[DFT-PBEsol] rhombohedral AlInO3 [R3c], biaxial ε_∥ = +0.5%, (11-20) plane: cell parameter along the c axis = 13.41 Å, density ρ = 6.130 g/cm³, average nearest-neighbour interatomic distance = 1.937 Å, d_min(O–first shell) = 1.891 Å, longest O–X distance (X = first-shell neighbor) = 2.289 Å, out-of-plane strain normal to (11-20) = -0.331 %
[PBE+D3(BJ)] tetragonal Sb2OSe2 [P4/nmm], uniaxial strain ε = -2% along [100]: cell parameter along the c axis = 14.10 Å, density ρ = 6.374 g/cm³, average nearest-neighbour interatomic distance = 2.504 Å, d_min(O–first shell) = 2.291 Å, longest O–X distance (X = first-shell neighbor) = 2.332 Å, average lateral strain = 0.758 %
[DFT-PBEsol] rhombohedral SiSn [R-3m], biaxial ε_∥ = -1%, (11-20) plane: cell parameter along the c axis = 20.49 Å, density ρ = 4.602 g/cm³, average nearest-neighbour interatomic distance = 2.455 Å, d_min(Si–first shell) = 2.331 Å, longest Si–X distance (X = first-shell neighbor) = 2.590 Å, out-of-plane strain normal to (11-20) = 0.586 %
[DFT-PBEsol] matlockite PbFCl, biaxial ε_∥ = -1%, (100) plane: cell parameter along the c axis = 7.121 Å, density ρ = 7.369 g/cm³, average nearest-neighbour interatomic distance = 2.688 Å, d_min(Cl–first shell) = 3.057 Å, longest Cl–X distance (X = first-shell neighbor) = 3.556 Å, out-of-plane strain normal to (100) = 1.063 %; vs observed: unstrained PbFCl (tetragonal, P4/nmm): density 7.05 g/cm³ (298 K); unstrained PbFCl (matlockite, P4/nmm): a = 4.106, c = 7.23 Å (299 K, X-ray diffraction)
[PBE+D3(BJ)] trigonal AlIn2Te2S2 [P3m1], external pressure of 4.5 GPa (remark: doubtful): cell parameter along the c axis = 12.21 Å
[DFT-PBE] rhombohedral Sn2Ni2ZrHf [R3m], biaxial ε_∥ = +1.5%, (11-20) plane: cell parameter along the c axis = 21.56 Å, density ρ = 8.819 g/cm³, average nearest-neighbour interatomic distance = 2.655 Å, d_min(Sn–first shell) = 2.657 Å, longest Sn–X distance (X = first-shell neighbor) = 2.711 Å, out-of-plane strain normal to (11-20) = -1.010 %
[DFT-PBEsol] tetragonal Al2Ba [P4/nmm] (remark: doubtful): cell parameter along the c axis = 7.951 Å
[DFT-PBEsol] Cs4MgAs2Cl12 [R-3m], +0.5% biaxial strain in the (10-10) plane: cell parameter along the c axis = 35.70 Å, density ρ = 3.413 g/cm³, average nearest-neighbour interatomic distance = 2.650 Å, d_min(As–first shell) = 2.323 Å, longest As–X distance (X = first-shell neighbor) = 2.324 Å, out-of-plane strain normal to (10-10) = -0.302 %
[r²SCAN+D3(BJ)] tetragonal mercury monobromide (HgBr) [I4/mmm], uniaxial strain ε = -0.8% along [100]: cell parameter along the c axis = 11.29 Å, density ρ = 7.655 g/cm³, average nearest-neighbour interatomic distance = 2.589 Å, d_min(Hg–first shell) = 2.589 Å, longest Hg–X distance (X = first-shell neighbor) = 2.592 Å, average lateral strain = 0.383 %; vs observed: unstrained HgBr (I4/mmm): a = 4.667, c = 11.138 Å, density 7.51 g/cm³
[DFT-PBEsol] D022-Ga3Ti, biaxial ε_∥ = -0.8%, (100) plane: cell parameter along the c axis = 8.602 Å, density ρ = 7.099 g/cm³, average nearest-neighbour interatomic distance = 2.644 Å, d_min(Ga–first shell) = 2.644 Å, longest Ga–X distance (X = first-shell neighbor) = 2.858 Å; vs observed: unstrained Ga3Ti (D022, I4/mmm): a = 3.789, c = 8.734 Å
[PBE+D3(BJ)] rhombohedral NiSO [R3m] (remark: doubtful): cell parameter along the c axis = 14.41 Å
[DFT-PBE] rhombohedral Ti2Hf3N5 [R-3m], uniaxial strain ε = +1% along [11-20]: cell parameter along the c axis = 38.11 Å, density ρ = 10.58 g/cm³, average nearest-neighbour interatomic distance = 2.203 Å, d_min(Ti–first shell) = 2.174 Å, longest Ti–X distance (X = first-shell neighbor) = 2.205 Å, average lateral strain = -0.252 %
[DFT-PBE] trigonal KRbGeF6 [P3m1] (remark: doubtful): cell parameter along the c axis = 4.955 Å
[DFT-PBE] trigonal GaInP2 [P3m1], biaxial ε_∥ = -1.5%, (10-10) plane: cell parameter along the c axis = 19.62 Å, density ρ = 4.421 g/cm³, average nearest-neighbour interatomic distance = 2.421 Å, d_min(In–first shell) = 2.509 Å, longest In–X distance (X = first-shell neighbor) = 2.549 Å, out-of-plane strain normal to (10-10) = 1.011 %
[rev-vdW-DF2] trigonal Ga8N5P3 [P3m1] (remark: doubtful): cell parameter along the c axis = 29.85 Å
[PBE+D3(BJ)] SbInSe2Te [R3m] (remark: doubtful): cell parameter along the c axis = 28.02 Å
[rev-vdW-DF2] trigonal ReTa2NbTe8 [P3m1] (remark: doubtful): cell parameter along the c axis = 27.28 Å
[DFT-PBEsol] tetragonal aluminium orthovanadate (AlVO4) [I4_1/a] (remark: doubtful): cell parameter along the c axis = 11.51 Å
[DFT-PBEsol] tetragonal Al4RhPt [P4/mmm], uniaxial strain ε = +3% along [100]: cell parameter along the c axis = 5.515 Å, density ρ = 6.479 g/cm³, average nearest-neighbour interatomic distance = 2.554 Å, d_min(Pt–first shell) = 2.558 Å, longest Pt–X distance (X = first-shell neighbor) = 2.758 Å, average lateral strain = -0.413 %
[DFT-PBE] tetragonal Pb5STe4 [I4/mmm], uniaxial strain ε = +3% along [100]: cell parameter along the c axis = 32.20 Å, density ρ = 7.666 g/cm³, average nearest-neighbour interatomic distance = 3.150 Å, d_min(S–first shell) = 2.973 Å, longest S–X distance (X = first-shell neighbor) = 3.260 Å, average lateral strain = -0.882 %
[DFT-r2SCAN] tetragonal gallium(III) phosphate (GaPO4) [I-4], uniaxial strain ε = +1.2% along [110]: cell parameter along the c axis = 7.394 Å, density ρ = 3.023 g/cm³, average nearest-neighbour interatomic distance = 1.580 Å, d_min(P–first shell) = 1.531 Å, longest P–X distance (X = first-shell neighbor) = 1.531 Å, average lateral strain = -0.166 %; vs observed: unstrained GaPO4 (P3121): density 3570 kg/m³
[DFT-PBEsol] rhombohedral Nb2LiNaO6 [R3], biaxial ε_∥ = -1.5%, (11-20) plane: cell parameter along the c axis = 14.60 Å, density ρ = 4.441 g/cm³, average nearest-neighbour interatomic distance = 1.951 Å, d_min(Li–first shell) = 2.140 Å, longest Li–X distance (X = first-shell neighbor) = 2.268 Å, out-of-plane strain normal to (11-20) = 0.983 %
[DFT-PBE] PbBe3O4 [P-62c] (remark: doubtful): cell parameter along the c axis = 9.118 Å
[DFT-PBEsol] tetragonal Ti2CaBaO6 [P4/mmm], uniaxial strain ε = +0.75% along [100]: cell parameter along the c axis = 7.804 Å, density ρ = 5.090 g/cm³, average nearest-neighbour interatomic distance = 2.100 Å, d_min(Ca–first shell) = 2.683 Å, longest Ca–X distance (X = first-shell neighbor) = 2.778 Å, average lateral strain = -0.190 %